DFT results

crystal	system	method	remark	result
bare monoclinic-phase HfO2 (-111) substrate	S atom (bonded to 2 H, and to Hf of the surface; donating an H bond to O) of intact adsorbed H2S, areal coverage of 0.76 per square nanometer	r²SCAN+rVV10	at best metastable, as a reacted form is lower	shortest bond length S-H 1.35 Å; longest bond length S-H 1.39 Å; bond length S-Hf (to the surface) 2.80 Å; hydrogen-bond length from H to its acceptor (donated to O) 1.79 Å; height above the adsorbate-free surface's top heavy atom 1.6 Å
clean amorphous InGaZnO4	S atom (bonded to 2 H, and to Ga of the surface; donating an H bond to O) of intact adsorbed H2S, areal coverage of 0.86 per square nanometer	r²SCAN+rVV10	one small patch, and a learned potential made the glass; at best metastable, as a reacted form is lower	shortest bond length S-H 1.35 Å; longest bond length S-H 1.37 Å; bond length S-Ga (to the surface) 2.60 Å; hydrogen-bond length from H to its acceptor (donated to O) 1.87 Å; height above the adsorbate-free surface's top heavy atom -0.2 Å